Simulation summary

## trigonal Sr₃PtGa₃Ge₂ (P31m, trigonal)
SOGGA results
average DOS within approximately ±0.4 eV of the Fermi level: 0.418 states/eV per atom

## Sr2Pd4P3Sb (P-4m2)
rMS-RPBEl results
average DOS within approximately ±0.4 eV of the Fermi level: 0.475 states/eV per atom

## rhombohedral Zr₂Ti₅N₇ (R3̄m, rhombohedral)
HISS results
average DOS within approximately ±0.4 eV of the Fermi level: 0.303 states/eV per atom

## YScSe2 (P4/mmm), Cl substituting for Se (next to 2 Sc and 4 Y), 1 in 16
LDA results
average DOS within approximately ±0.4 eV of the Fermi level: 0.644 states/eV per atom

## MoPt12In3 (P4/mmm), neutral Pt vacancy (site 2 of 5), 32-atom cell
rVV10 results
average DOS within approximately ±0.4 eV of the Fermi level: 0.694 states/eV per atom

## PtTa2S4Se2, P substituting for Se in a sheet, 1 in 10
LDA results
average DOS within approximately ±0.4 eV of the Fermi level: 0.154 states/eV per atom

## Nb2In (I4/mmm)
PBEsol results
average DOS within approximately ±0.4 eV of the Fermi level: 0.894 states/eV per atom

## tetragonal ScRhAu₂ (I4/mmm, tetragonal)
PBEsol results
average DOS within approximately ±0.4 eV of the Fermi level: 0.512 states/eV per atom

## cubic Pt₃Al (Pm3̄m, cubic), Ti_Pt defect, doped with 16.7% titanium
WC results
average DOS within approximately ±0.4 eV of the Fermi level: 0.795 states/eV per atom

## tetragonal Ba₂Sr₂Zn (I4/mmm, tetragonal), Ca_Ba defect, doped with 10% calcium
r²SCAN+D3(BJ) results
average DOS within approximately ±0.4 eV of the Fermi level: 1.074 states/eV per atom

## C15b-type YbCu₄In, In_Yb⁰ defect, calculated in a cell of 24 atoms
PBEsol results
remark: doubtful: the average over energy may be far from the value at the Fermi level itself, and can even change the other way
average DOS within approximately ±0.4 eV of the Fermi level: 1.675 states/eV per atom

## tetragonal SrNiSnPb₂ (I4mm, tetragonal)
r²SCAN+rVV10 results
average DOS within approximately ±0.4 eV of the Fermi level: 0.384 states/eV per atom